DFT results

r²SCAN+rVV10 run on a free-standing (101) film of 6 cation layers cut from tetragonal (P42/nmc) HfO2, indexed on a 3.6 × 3.6 × 5.2 Å cell, bare, doped with 1 Ca for Hf and 1 O vacancy per 45 Å² cell, dopants in the second cation layer (remark: not checked against measurements; the doped film is only metastable) finished: solution energy (taking up rock-salt CaO and giving off monoclinic HfO2) = -0.824 eV per Ca, change on doping in the vacuum-level step (face near the dopants minus far face) = -0.89 eV
PBEsol on r²SCAN+rVV10 geometries run on unsupported MgO(100) film (NaCl structure, Fm-3m, 7 cation layers), 3×3 cell, bare, doped with 1 Ca for Mg per 79 Å² cell, dopants in the middle layers (remark: not checked against measurements) finished: solution energy (taking up rock-salt CaO and giving off rock-salt MgO) = 0.996 eV per Ca, magnitude of the change on doping in the vacuum-level step = 0.00 eV